Simulation summary

PdSiZr [Pnma, No. 62], neutral V(Si), 24-atom host supercell, chemical potentials taken from the elemental phases by DFT (r2SCAN) → formation energy E_f 3.47 eV
AlC3Hf2Ta2 [P63/mmc, No. 194] by DFT (r2SCAN) → formation enthalpy -0.89 eV atom⁻¹
InZr2 [C2/m, No. 12], (001) slab, 6.9 Å thin film by DFT (r2SCAN) → surface formation energy 1.47 J m⁻²
NbTa2W5 [I4/mmm, No. 139], (100) slab, 4.5 Å thin film by HSE12s (remark: doubtful: it includes the strain energy of another functional's geometry) → surface formation energy 3.40 J m⁻²
As3Ca2Cu4Ge [P-4m2, No. 115] by DFT (PBEsol) → near-Fermi-level density of states (DOS, window half-width ≈ 0.4 eV) 0.272 states/eV per atom
Se4Tl4Zr [C2/m, No. 12], freestanding sheet, 2 layers thick by vdW-DF → valence band maximum below the vacuum level 4.41 eV
IrMn2N [P-6m2, No. 187] by MACE-MPA-0 (machine-learned potential) → formation enthalpy -0.30 eV atom⁻¹
MgMn4Se6Zn [Amm2, No. 38] by DFT (r2SCAN) → formation enthalpy -0.91 eV atom⁻¹
O7Sr2V2 [C2/m, No. 12], (110) slab, 17.6 Å thin film by hybrid DFT (HSE06) → surface formation energy 0.50 J m⁻²
S2Sn [I41/amd, No. 141], Se(Sn), 1 of 8 replaced by DFT (PBEsol) → calculated max. energy gap near EF 0.811 eV, calculated energy gap between occupied and unoccupied states 0.811 eV [lab value: S2Sn (P-3m1): band gap = 2.28 eV (single crystal, p-type, halogen-free vapor transport, 5% excess sulfur)]
As2MgPd4 [P1, No. 1] by DFT (r2SCAN) → near-Fermi-level density of states (DOS, window half-width ≈ 0.4 eV) 0.378 states/eV per atom
BaN2Zr, (100) thin film, ~10 Å thick, outermost Ba replaced by Ca by vdW-DF3-opt1 → valence band maximum below the vacuum level 3.37 eV